First-principles data

amorphous InGaZnO4 of low density (4.75 g/cm³), O atom (of a hydroxyl; neighbours Ga at 1.92 Å (which has 4 O), In at 2.15 Å (5 O); H at 0.973 Å; 0.97 Å from the defect) at interstitial H (charge +1; as a hydroxyl; nearest metals Ga at 2.6 Å, In at 2.8 Å, Ga at 2.9 Å, Zn at 3.0 Å and Zn at 3.4 Å), 1 eV broadening, energy scale calibrated to ZnO's measured peak / r²SCAN with a full core hole (remark: such values missed their lab check; a learned potential made the glass) / O K-edge absorption onset at a cross section of 0.25 Mb: 534.02 eV / O K-edge XAS intensity-weighted average energy (IWAE, 528–548 eV): 539.30 eV / energy of the 1st of 2 peaks in the oxygen K-edge X-ray absorption spectrum: 536.7 eV / O K-edge XAS peak position (peak 2 of 2): 544.8 eV